DFT results

* AlAs (F-43m), As_Al at the Al core of the perfect 60° dislocation, Burgers vector 1/2⟨110⟩, line along ⟨110⟩, glide plane (111), core structure: glide set, with a 5/7 ring and a single period, one defect per 16.1 Å of line: r2SCAN meta-GGA shortest interatomic distance from As in the bulk crystal (charge state +1) 2.55 Å, Löwdin atomic charge on As in the bulk (q = +1) 0.25 e, local magnetic moment of As in the bulk host, charge state +1 (Hirshfeld partitioning) 0.07 μB
* SiC (F-43m), substitutional As on the Si site at the C-core 90° Shockley partial, Burgers vector 1/6⟨112⟩, line along ⟨110⟩, glide plane (111), core structure: glide set, with the double-period reconstruction, one defect per 12.3 Å of line: r2SCAN meta-GGA d_NN(As) at the dislocation core, q = +1 1.89 Å, Löwdin Q(As), core site, charge state +1 1.09 e, distance of the lowest-energy site from the dislocation core centre, charge state +1 0.9 Å, Voronoi excess volume, before segregation, of its most favourable core site at charge +1 4.4 %